DFT results

When Sr₂ZrSnO₆ (space group I4/m, no. 87) (+2% (110) biaxial strain, out-of-plane dimension fixed) is calculated with GGA-PBEsol, the mean nearest-neighbor separation is 2.194 Å, the minimum first-shell distance around Sr is 2.653 Å and the longest center-to-vertex distance in the Sr coordination polyhedron is 2.885 Å.
We ran PBE+D3(BJ) on ordered Zr₀.₅Ti₀.₅Se₂ (space group P3̄m1, no. 164) (keeping the ZrTiS₄ lattice) and found that its mean nearest-neighbor separation is 2.576 Å and its mean distance d_avg of the 3 nearest atoms from the Se site is 2.576 Å.
When HfMo (space group Pm3̄m, no. 221) (keeping the TiMo lattice) is calculated with r²SCAN, the mean nearest-neighbor separation is 2.730 Å and the mean distance d_avg of the 8 nearest atoms from the Hf site is 2.730 Å.
When a sheet of Fe2SeTe is calculated with GGA-PBEsol, the mean nearest-neighbor separation is 2.400 Å, the out-of-plane distance between the outermost atoms is 3.696 Å, the a-axis length is 3.504 Å, the lattice parameter b is 7.010 Å and the mean distance d_avg of the 4 nearest atoms from the Se site is 2.362 Å.
When a nanosheet of thallium monobromide (TlBr) (ε_biax = +0.8% in plane) is calculated with GGA-PBE, the mean nearest-neighbor separation is 3.128 Å, the out-of-plane distance between the outermost atoms is 3.292 Å, the minimum first-shell distance around Br is 3.128 Å and the longest center-to-vertex distance in the Br coordination polyhedron is 3.385 Å.
When altaite (lead monotelluride) (-1.5% (110) biaxial strain, out-of-plane dimension fixed) is calculated with GGA-PBE, the mean nearest-neighbor separation is 3.232 Å, the minimum first-shell distance around Te is 3.232 Å and the longest center-to-vertex distance in the Te coordination polyhedron is 3.257 Å.
When ordered Sn₀.₅Ge₀.₅Te (space group Pmn2₁, no. 31) (-2.25% (010) biaxial strain, out-of-plane dimension fixed) is calculated with rVV10, the mean nearest-neighbor separation is 2.920 Å, the minimum first-shell distance around Te is 2.812 Å and the longest center-to-vertex distance in the Te coordination polyhedron is 3.029 Å.
We ran r²SCAN on ordered Ta₁.₅Nb₁.₅CP₂ (space group P3̄m1, no. 164) (keeping the Ta₃Nb₃C₂As₄ lattice) and found that its mean nearest-neighbor separation is 2.432 Å and its mean distance d_avg of the 6 nearest atoms from the P site is 2.665 Å.
When cubic LaAlO3 (space group Pm-3m) (+2% biaxial strain in the (001) plane, other dimensions held) is calculated with GGA-PBE, the mean nearest-neighbor separation is 2.085 Å, the minimum first-shell distance around O is 1.906 Å and the longest center-to-vertex distance in the O coordination polyhedron is 1.944 Å.
When KLaCrO₃ (space group Imm2, no. 44) (keeping the KYCrO₃ lattice) is calculated with GGA-PBEsol, the mean nearest-neighbor separation is 2.056 Å and the mean distance d_avg of the 7 nearest atoms from the La site is 2.482 Å.
We ran GGA-PBEsol on nickel subselenide (Ni₃Se₂) (space group R32, no. 155) (keeping the Ni₃S₂ lattice) and found that its mean nearest-neighbor separation is 2.220 Å and its mean distance d_avg of the 6 nearest atoms from the Se site is 2.274 Å.
When CaZn₃O₄ (space group Amm2, no. 38) (+2% (010) biaxial strain, out-of-plane dimension fixed) is calculated with r²SCAN, the mean nearest-neighbor separation is 2.012 Å, the minimum first-shell distance around O is 1.958 Å and the longest center-to-vertex distance in the O coordination polyhedron is 2.287 Å.
We ran r²SCAN on Ga₃PAsSb (space group Imm2, no. 44) (keeping the Al₃PAsSb lattice) and found that its mean nearest-neighbor separation is 2.473 Å and its mean distance d_avg of the 4 nearest atoms from the Ga site is 2.503 Å.
When Hf₂TiVO₈ (space group Cm, no. 8) (+3.6% (001) biaxial strain, out-of-plane dimension fixed) is calculated with GGA-PBEsol, the mean nearest-neighbor separation is 1.901 Å, the minimum first-shell distance around V is 1.669 Å and the longest center-to-vertex distance in the V coordination polyhedron is 1.669 Å.
We ran GGA-PBE on CuH₂AsO₄ (space group Pna2₁, no. 33) (uniaxial strain ∥ [010]: -1.5%, transverse dimensions constant) and found that its mean nearest-neighbor separation is 1.375 Å, its minimum first-shell distance around O is 1.004 Å and its longest center-to-vertex distance in the O coordination polyhedron is 1.713 Å.
When Fe₇Ge₄ (space group P6̄m2, no. 187) (+1% (112̄0) biaxial strain, out-of-plane dimension fixed) is calculated with GGA-PBE, the mean nearest-neighbor separation is 2.408 Å, the minimum first-shell distance around Ge is 2.354 Å and the longest center-to-vertex distance in the Ge coordination polyhedron is 2.708 Å.